DFT results

Calculations on C<sub>4</sub>HfTi<sub>4</sub> [I4/m] with DFT (PBEsol) yield a volume per atom of 11.5 Å³/atom.

Calculations on zinc metagermanate (ZnGeO<sub>3</sub>) [R32] with DFT (PBEsol) yield a volume per atom of 9.8 Å³/atom.